- gas-phase reaction Ti(C5Me5)Br3 → Ti(C5Me5)Br2 + Br: a collision-limit estimate on r²SCAN-D4//PBE0-D3(BJ) (remark: not checked against measurements; the functionals disagree widely) upper bound on log10(k∞/s⁻¹) at 200 °C -18.5, upper bound on log10(k∞/s⁻¹) at 300 °C -12.3, upper bound on log10(k∞/s⁻¹) at 400 °C -8.0